First-principles data

At the r²SCAN level, Li2IrF6 (P42/mnm, No. 136) shows a magnitude of the Ir spin magnetic moment with spin-orbit coupling of 0.14 μB and a total spin mag. moment incl. SO coupling of 0.28 μB per formula unit.
At the r2SCAN with spin–orbit coupling level, Bi3SbSe6 (P21/m) (remark: The undoped crystal's own electrons and holes change the coefficient by 10 μV/K or more up to 10¹⁸ per cm³ at 600 K and up to 10¹⁹ at 900 K, and the second set's often at heavier doping and lower temperature too. Those values, of which some even have their sign reversed, hang on the gap, and on giving electrons and holes the same relaxation time. r2SCAN usually makes a gap too narrow. HSE06 gives these bands a gap of 0.86 eV) shows a 300 K thermoelectric power (TEP) without doping of -617 μV/K.
At the HSE06 with spin–orbit coupling level, the interface of GaN with In0.125Al0.6875Ga0.1875N, coherently strained to (0001)-oriented GaN shows a conduction band lineup (second layer measured from the first layer) of 0.371 eV and a theoretical band gap E_g of the second layer of 3.979 eV.
At the r²SCAN level, BiP4O12 (C2/c, No. 15) shows a volume of 12.8 Å3/atom.